Within DFT-HSE06, the SrCo2Sb2 (101) surface (space group I4/mmm) (4.0 Å thick layer) is found to have a near-Fermi-level density of states (DOS, window half-width ≈ 0.2 eV) of 0.108 states/eV per atom, a spin polarization P close to the Fermi level of 96.59 % and a highest spin moment of any atom of 2.047 Bohr magnetons.

Sn_As^0 in Ba2GaSnAs (space group P-1) (30-atom host supercell) was studied in DFT-r2SCAN (remark: doubtful: the moment doesn't fit the electron count, so bands are partly filled on this k-mesh), where its net spin magnetic moment per cell equals 0.833 Bohr magnetons and its highest spin moment of any atom equals 0.183 Bohr magnetons.

Sc4Co3Ge (space group P4/mmm) was studied in DFT-PBEsol, where its near-Fermi-level density of states (DOS, window half-width ≈ 0.4 eV) equals 0.544 states/eV per atom, its spin polarization P close to the Fermi level equals 8.20 % and its highest spin moment of any atom equals 0.564 Bohr magnetons.

The (10-11) surface of CaZn2Bi2 (space group P-3m1) (7.0 Å film) was studied in SevenNet-l3i5 (machine-learned potential), where its specific surface energy equals 0.13 J m-2.

Within DFT-PBEsol, the Sc4RhPt2Zn (10-10) surface (space group R-3m) (5.3 Å thick layer) is found to have a near-Fermi-level density of states (DOS, window half-width ≈ 0.2 eV) of 0.826 states/eV per atom.

the Ta2Mo2CN (11-20) surface (space group P-3m1) (9.3 Å thick layer) was studied in DFT-HSE06, where its near-Fermi-level density of states (DOS, window half-width ≈ 0.2 eV) equals 0.417 states/eV per atom.

Within optB88-vdW, the Y5PtAu4 (110) surface (space group P4/mmm) (10.0 Å thick layer) is found to have a work function of 3.59 eV.

the ordered MgSe0.5Te0.5 (11-20) surface (space group P3m1) (13.2 Å thick layer) was studied in DFT-HSE06, where its specific surface energy equals 0.33 J m-2.